DFT results

A sheet of In3Al2GaSe6 was studied in PBE0@PBE (remark: doubtful), where its ionization potential equals 6.96 eV. A sheet of GeSb₂SeTe₃ was studied in PBEsol (remark: doubtful), where its ionization potential equals 4.43 eV. A sheet of ordered Sn₀.₅Ge₀.₅SSe was studied in PBEsol (remark: doubtful), where its ionization potential equals 5.78 eV. A sheet of ZrSnS₄ (on the lattice of TiSnS4) was studied in PBE, where its ionization potential equals 6.33 eV. Within LDA, a sheet of PtS₂ is found to have an ionization potential of 6.52 eV. Within LDA, a sheet of ScTeCl (+1.2% uniaxial strain in its plane, at right angles to a shortest lattice vector) is found to have an ionization potential of 7.09 eV. A sheet of BiSbSe₃ was studied in HSEsol (remark: doubtful), where its ionization potential equals 6.24 eV. A sheet of CrSBr was studied in HSE06, where its ionization potential equals 6.91 eV. A sheet of ordered W₀.₅Mo₀.₅STe (+1% biaxial strain in its plane) was studied in PBE (remark: doubtful), where its ionization potential equals 5.06 eV. Within HSE06@PBE, a sheet of SnSe (+1.2% biaxial strain in its plane) is found to have an ionization potential of 4.75 eV. A sheet of HfSnSeS3 (-0.8% uniaxial strain in its plane, at right angles to a shortest lattice vector) was studied in HSE06, where its ionization potential equals 7.01 eV. A sheet of GeBi₂Te₄ (+2% uniaxial strain along a shortest lattice vector) was studied in PBEsol, where its ionization potential equals 5.18 eV. Within PBE0@PBE, a sheet of CdTeMoO6 (+1.5% uniaxial strain in its plane, at right angles to a shortest lattice vector) is found to have an ionization potential of 9.29 eV. A sheet of BiSbTe₃ was studied in PBE, where its ionization potential equals 5.19 eV. A sheet of Bi₃Sb₃Se₂STe₆ (+4.5% uniaxial strain in its plane, at right angles to a shortest lattice vector) was studied in TPSS (remark: doubtful), where its ionization potential equals 5.91 eV. A sheet of Ge₂CO₂ (-3% biaxial strain in its plane) was studied in PBE+D3(BJ), where its ionization potential equals 7.53 eV. Within HSE06@PBE, a sheet of InS is found to have an ionization potential of 6.85 eV. Within HSE06, a sheet of HfSnS₂Se₂ is found to have an ionization potential of 6.24 eV. A sheet of ordered Hf₀.₅Ti₀.₅Se₂ (on the lattice of HfZrSe4) was studied in LDA, where its ionization potential equals 5.67 eV. Within r²SCAN, a sheet of ZrPtSe₄ is found to have an ionization potential of 5.46 eV. A sheet of NiO₈Cl₂ (-0.5% biaxial strain in its plane) was studied in PBEsol+U, where its ionization potential equals 8.29 eV. Within LDA, a sheet of ordered SnGePI₀.₅Br₀.₅ (remark: doubtful) is found to have an ionization potential of 5.50 eV. Within HSE06, a sheet of HfSSe (on the lattice of PtSSe) is found to have an ionization potential of 6.10 eV. Within rSCAN, a sheet of TiS₂ is found to have an ionization potential of 6.15 eV.